compound & space group & system & theory & remark & result \\
\hline
Au₈Ag₃Al₂ & Cmmm, No. 65 & - & HSE & - & density of states within about 0.4 eV of the Fermi level 0.260 states/eV per atom \\
SrCa₅SeTe₅ & Cm, No. 8 & - & HSE & - & volume 32.2 Å³/atom \\
ordered HgSe₀.₅Te₀.₅(100) surface & Pmn2₁, No. 31 & film thickness 6.7 Å & HSE12 & - & electron affinity 4.08 eV \\
Sc2MoO6 & P42/mnm & - & r²SCAN+D3(BJ)-ATM & - & volume 11.6 Å³/atom \\
CaLaSe₂ & I4₁/amd, No. 141 & neutral Vac_Ca, 32-site supercell, all Δμ = 0 relative to the elemental phases & DFT-LDA & doubtful: it includes the strain energy of another functional's geometry & formation energy 2.44 eV \\
Al2O3 & Pm & Sn substituting for Al (site 6 of 6), 1 in 12 & GGA-PBEsol & doubtful & net spin moment of the cell 0.333 μB; largest spin moment on one atom 0.063 μB \\
K₂HOCl(100) surface & P2₁/m, No. 11 & film thickness 12.1 Å & r²SCAN+D3(BJ) & - & ionization energy 4.66 eV \\
Ba₂NiF₆(101̄0) surface & P3̄m1, No. 164 & film thickness 9.9 Å & r²SCAN & - & electron affinity 0.84 eV \\